Computed values

According to rev-vdW-DF2//r²SCAN+rVV10, the ligand transfer F* + SiBr4 → Br* + SiFBr3, which hands Br to a top Al atom (originally bonded to 5 F) on α-AlF3(01-12) at its fivefold site (1.92 nm² cell) (remark: not checked against measurements) has an adsorption energy before reaction (negative if bound) of -0.46 eV and a reaction energy (from the separated reactants to the adsorbed products, before desorption) of -0.19 eV.
According to rev-vdW-DF2//r²SCAN+rVV10, the reaction C2H2(g) → C2H2* (addition to dangling bonds; one C atom bonds to each site) at the two atoms of one dimer (bare Si and bare Si) on otherwise Cl-covered Si(001)-2×1 (2.36 nm² cell) (remark: not checked against measurements) has an adsorption energy before reaction (negative if bound) of -0.78 eV and a reaction energy (from the separated reactants to the product) of -3.05 eV.
According to HSE06-D3(BJ)//r²SCAN+rVV10 with a ωB97M-V cluster correction, the reaction N-H* + Sn(iPr)(NMe2)3 → N-Sn(iPr)(NMe2)2* + HNMe2 (first ligand exchange) on β-Si3N4(0001) with 6.0 NH2 and 6.0 NH per nm² (1.50 nm² cell) (remark: not checked against measurements) has an adsorption energy before reaction (negative if bound) of -0.94 eV, a reaction energy (from the separated reactants to the separated products) of -0.74 eV and a reaction energy (from the separated reactants to the adsorbed products, before desorption) of -0.22 eV.
According to RPBE//r²SCAN+rVV10, the ligand transfer F* + HCOOH → HCOO* + HF, which hands HCOO to a top Ga atom (originally bonded to 5 F) on fivefold site on the (01-12) surface of GaF3 (2.01 nm² cell) (remark: not checked against measurements) has an adsorption energy before reaction (negative if bound) of -0.90 eV, a reaction energy (from the separated reactants to the separated products) of -0.44 eV, a reaction energy (from the separated reactants to the adsorbed products, before desorption) of -1.15 eV and a desorption energy of the gaseous product of 0.71 eV.